compound, symmetry, case, theory, remark, result
ordered In0.2Al0.8As0.6Sb0.4, "C2, no. 5", "(100) facet, 4.7 Å thick layer", DFT (r2SCAN), -, E_surf 1.19 J/m²
Ga3BNP3, "Cm, no. 8", -, PBEsol+D3(BJ), doubtful: it includes the strain energy of another functional's geometry, formation energy per atom -0.29 eV per atom
ordered AlP0.2Sb0.8, "I-4, no. 82", -, r²SCAN+D3(BJ)-ATM, -, theoretical largest eigenvalue gap in the neighborhood of the Fermi level 1.487 eV; theoretical HOMO-LUMO gap 1.487 eV
Al6PAs3Sb2, Pm, "neutral Sb vacancy (site 2 of 2), 24-atom cell, from the pure elements", DFT (r2SCAN), -, E_form 3.56 eV
NiRh2Ge, "Fm-3m, no. 225", "(110) facet, 8.3 Å thick layer", vdW-DF-C09, -, average DOS within approximately ±0.2 eV of the Fermi level 1.216 states/eV per atom; spin polarization around the Fermi energy -44.89 %; highest spin magnetic moment among all atomic sites 0.662 μ_B
PtSn2Se6, "P-31m, no. 162", "neutral fluorine interstitial, vs. pure elements, 27 atoms/cell", r²SCAN+rVV10, -, E_form -0.93 eV
PbSn5SiO8, "Imm2, no. 44", far configuration, DFT (r2SCAN), "doubtful: the cells may differ in a second way, such as a distortion that only some of them made, so their differences needn't come from the stated change", E(pair) − E(isolated defects) -0.085 eV
Ni2ScLaSi2, "P-3m1, no. 164", -, r²SCAN+rVV10, -, formation energy per atom -0.85 eV per atom
Ir3La2MgGe4, "C222, no. 21", -, hybrid DFT (HSE06), -, average DOS within approximately ±0.4 eV of the Fermi level 0.438 states/eV per atom
ordered Sn0.6Ge0.4, "C2, no. 5", -, DFT (r2SCAN), -, average DOS within approximately ±0.4 eV of the Fermi level 0.082 states/eV per atom
ZnLaSi, "I4_1md, no. 109", "(110) facet, 6.0 Å thick layer", AM05, doubtful: it includes the strain energy of another functional's geometry, E_surf 1.30 J/m²
GaScO3, R3c, -, DFT (r2SCAN), -, bulk modulus K 195 GPa
CuZn3MnZr, "R3m, no. 160", -, HSEsol, -, net magnetic moment μ 0.34 μ_B/atom
InCo2FeN, "P4/mmm, no. 123", "phosphorus substitutional on nitrogen, substituted fraction x = 1/6", PBEsol+DMFT, -, long-time d-shell moment in the paramagnet (maximum over sites) 1.563 μ_B; highest instantaneous on-site magnetic moment of the d electrons 2.190 μ_B
plutonium monotelluride, "Fm-3m, no. 225", "lutetium substitutional on plutonium, substituted fraction x = 1/16", HISS, -, net magnetic moment of the simulation cell (spin only) 79.73 μ_B; highest spin magnetic moment among all atomic sites 4.965 μ_B
SnZn2Sc2, -, "(100)-oriented slab, roughly 10 angstroms thick, using the ordered phase's crystallographic axes", DFT (PBEsol), -, unit-cell edge length a 4.132 Å; lattice constant b 6.778 Å; mean distance to the closest neighbouring atom 2.655 Å; thickness d from the bottommost to the topmost atom 8.924 Å
Ir3Ta2Mg2, "R-3m, no. 166", -, HISS, -, average DOS within approximately ±0.4 eV of the Fermi level 0.264 states/eV per atom
Sn4Rh3, "R-3m, no. 166", "(10-11) facet, 3.5 Å thick layer", vdW-DF-C09, doubtful: it includes the strain energy of another functional's geometry, E_surf 1.27 J/m²
CdPb2SeTe2, "P3m1, no. 156", "neutral tellurium vacancy (next to 3 Cd and 3 Pb), 24-atom simulation cell", DFT (r2SCAN), -, average outward relaxation of the first-neighbor shell around the defect -0.029 Å; largest displacement magnitude among host-lattice atoms 0.368 Å
MgScInS4, Imma, "Sb substituting for S (next to 1 In, 2 Mg and 1 Sc), 1 in 16", r²SCAN+D3(BJ), doubtful, net magnetic moment of the simulation cell (spin only) 0.321 μ_B; highest spin magnetic moment among all atomic sites 0.109 μ_B
LaLi2SbO4, "Imma, no. 74", -, hybrid DFT (HSE06), -, reciprocal of the direction-averaged inverse hole effective mass 0.205 m_e
InPt2ScSr, "I-4m2, no. 119", "zirconium substitutional on scandium, substituted fraction x = 1/5", DFT (PBEsol), -, average DOS within approximately ±0.4 eV of the Fermi level 0.676 states/eV per atom
HgCd2C3N6, "C2/m, no. 12", -, PET-OMat-S (machine-learned potential), doubtful: the cell and its end members may not have kept one structure, formation energy referenced to the R-3m phases of CdCN2 and HgCN2 -1.547 meV/atom
SnAu2Ba2As, "P-6m2, no. 187", -, DFT (PBEsol), without LO-TO splitting, highest optical phonon frequency at Γ 170 cm⁻¹